DFT results

When Cu2CdGeTe2S2 in Fmm2, no. 42 is calculated with HSE06 with spin–orbit coupling, the undoped electrical conductivity over relaxation time at 600 K is 0.0036 ×10¹⁸ per Ω m s and the undoped electrical conductivity over relaxation time at 900 K is 0.078 ×10¹⁸ per Ω m s. We ran r2SCAN with spin–orbit coupling on CB electrons in rocksalt lanthanum phosphide in Fm-3m, no. 225 (remark: The undoped crystal's own electrons and holes change the coefficient by 10 μV/K or more up to 10¹⁹ per cm³ at 300 K, up to 10¹⁹ at 600 K and up to 10²⁰ at 900 K, and the second set's often at heavier doping and lower temperature too. Those values hang on the gap, and on giving electrons and holes the same relaxation time. r2SCAN usually makes a gap too narrow. HSE06 gives these bands a gap of 0.07 eV) and found that its peak thermoelectric power factor per relaxation time at 300 K is 7.9 ×10¹⁰ W/(m K² s), its peak thermoelectric power factor per relaxation time at 600 K is 21 ×10¹⁰ W/(m K² s) and its peak thermoelectric power factor per relaxation time at 900 K is 37 ×10¹⁰ W/(m K² s).